| Crystal | System | Theory | Remark | Result |
|---|---|---|---|---|
| clean Cu(111) surface | reaction [C4H10O3Si]H* + RuO4 → [C4H10O3Si]ORuO2(OH)* at a full inhibitor layer of butyltrihydroxysilane (bound by Si(nBu)(OH)3 → SiC4H11O3* + ½ H2; 5.4 per nm²), slab cell with a surface area of 1.48 nm² | optB88-vdW//r2SCAN+rVV10 | not checked against measurements; the reference layer relaxed to a lower form | apparent activation energy relative to the separated reactants 0.81 eV; energy barrier with respect to the adsorbed state 1.31 eV; adsorbed-product state energy with respect to the isolated reactants -0.75 eV |
| a-MoO₃ surface (4.1 OH nm⁻²) representing the native oxide of molybdenum | reaction MoCl5 → MoCl4* + Cl* at a full inhibitor layer of (dimethylamino)trimethylsilane (bound by SiMe3(NMe2) + H* → SiC3H9* + C2H7N; 2.7 per nm²), slab cell with a surface area of 1.46 nm² | rev-vdW-DF2//r2SCAN+rVV10 | not checked against measurements; from a constrained structure, not a true saddle; may be too low, as electrons probably enter the slab's coarsely sampled conduction band; one patch of a glass that a learned potential made | apparent activation energy relative to the separated reactants 0.37 eV; energy barrier with respect to the adsorbed state 0.96 eV; shift of the transition-state energy by the inhibitor, inhibited less uninhibited surface, each at its best site 1.11 eV |